Simulation summary

With PBEsol on HSE06 geometries, we obtain for interstitial H (charge +1; 4.7 Å into the amorphous SiO2 from the interface; nearest its centre are H at 0.0 Å, O at 1.0 Å and O at 1.4 Å) in a stack of SiO2 on Si(001) under 1.5% biaxial tension (remark: atoms' shifts narrowly missed their lab check; one small model of the interface) a defect-induced initial-state Si 2p CLS of a single atom at 2.5 Å from the centre of the defect of 1.13 eV, a defect-induced initial-state O 1s CLS of a single atom at 2.7 Å from the centre of the defect of 1.12 eV, a defect-induced initial-state O 1s CLS of a single atom at 2.8 Å from the centre of the defect of 0.96 eV, a defect-induced initial-state O 1s CLS of a single atom at 2.9 Å from the centre of the defect of 0.83 eV, a defect-induced initial-state Si 2p CLS of a single atom at 3.2 Å from the centre of the defect of 0.86 eV and a defect-induced initial-state O 1s CLS of a single atom at 3.2 Å from the centre of the defect of 1.06 eV.